Computed values

Within rev-vdW-DF2 on r2SCAN+rVV10 geometries, one Kr atom in amorphous TiSi2O6 (at one cell's lowest site, centred 3.05 Å from the nearest atom of the undisturbed glass, closest contact Kr to O 3.16 Å) (remark: not checked against measurements; a learned potential made the glass) is found to have an E_sol (vs. free gas, < 0 if bound) of -0.21 eV. Within r2SCAN, interstitial Mn in amorphous Al2O3 (total cell charge 0, mean over cells of the lowest-energy site) (remark: not checked against measurements; a learned potential made the glass; an electronic state is unsure) is found to have a solution energy relative to bulk Mn of 2.46 eV and a solution energy relative to a free Mn atom of -0.76 eV. Within optB86b-vdW on r2SCAN geometries, a Na_Rh center in AlRh (space group Pm-3m) (element-rich limits at μ_i = μ_i(pure element) or where a vacancy formation energy reaches zero, other compounds neglected) (remark: not checked against measurements) is found to have a dissolution energy of Na from bulk Na (Rh-rich) of 3.52 eV and a dissolution energy of Na from bulk Na (Al-rich) of 1.79 eV. An Os_Si center in RuSi (space group Pm-3m) was studied in r2SCAN (remark: not checked against measurements; may not be converged with the cell's size), where its Os impurity formation energy, referenced to bulk Os and bulk Si equals 3.95 eV.